First-principles data

formula  space group  case  functional  remark  result
ordered Si0.625Ge0.375  P-43m  -  PET-OMAD-S (machine-learned potential)  -  volume 20.9 Å³ per atom
Ga3P2As  Cmc2_1  (110) slab, 11.4-Å-thick slab  r2SCAN+D3(BJ)  -  ionization potential 5.46 eV
rhombohedral GaF3  -  neutral V_Ga, simulation box of 32 atoms  PBE  -  mean outward shift of the defect site's first shell of neighbours -0.018 Å; largest shift of a host atom 0.614 Å
wurtzite BP  P63mc  (11-20) surface, 14.4 Å film  PBE+D4  -  electron affinity 4.48 eV
GeSb2Se4  -  neutral Se-on-Ge antisite in a sheet, 28-atom cell, from the pure elements  optB88-vdW  doubtful: it includes the strain energy of another functional's geometry  defect formation energy 1.26 eV
CaC2-II  C2/c  (010) surface, 4.1 Å film  PET-MAD-S 1.6+D3(BJ) (machine-learned potential)  -  surface energy 0.97 J/m²
TiVO4  P-421m  -  MACE-MPA-0 (machine-learned potential)  without LO-TO splitting  top optical phonon 717 cm⁻¹
ordered Ta0.75Nb0.25  Fm-3m  -  PBE  -  volume 18.2 Å³ per atom